DFT results

crystal; system; theory; remark; ε(0/-1) − E_VBM, a-InGa3Zn2O8 [eV]
an O vacancy with added N near the interface of amorphous Al2O3 on amorphous InGa3Zn2O8; 1.1 Å into the amorphous InGa3Zn2O8 from interface 1; hybrid DFT (HSE06); "one site in one model; a metastable level; this method missed its lab check"; 1.60